DFT results

Compound	Case	Method	Remark	Activation energy from the local Arrhenius slope for gaseous product desorption at 250 °C [eV]	Base-10 logarithm of the Arrhenius A factor for release of the gaseous product from the surface, in s⁻¹, at 250 °C	log10 k in s⁻¹ for the product desorption step at 250 °C
methylated amorphous SiO2 (a model of SiOCH), with 2.8 Si-CH3 and 1.4 OH per nm²	reaction O-H* + SiMe2Cl2 → O-SiMe2Cl* + HCl (SiMe2Cl2 = dichlorodimethylsilane), 1.45 nm² cell, gas at 10 Pa	transition-state theory on r2SCAN+rVV10	not checked against measurements; one patch of a glass that a learned potential made; the slab may have a lower form	0.23	14.6	12.4